DFT results

According to GGA-PBE, CsTiCl3 (space group P63/mmc) (-1% equibiaxial strain in (0001)) has an electronic density of states near the Fermi level (within about 0.2 eV) of 0.533 states/eV per atom, a spin polarisation near the Fermi level of 87.50 %, a strain energy per atom of 0.861 meV/atom and an average in-plane stress (tensile positive) of -0.295 GPa.
According to GGA-PBE, Heusler TiCo2Sn (under 1.5 GPa) (remark: doubtful) has an electronic density of states near the Fermi level (within about 0.2 eV) of 0.305 states/eV per atom.